1. Y2CdSe4 in P-6m2, at 1.5 GPa: PET-MAD-S 1.6 (machine-learned potential) enthalpy difference with respect to the P3m1 structure -77.30 meV atom⁻¹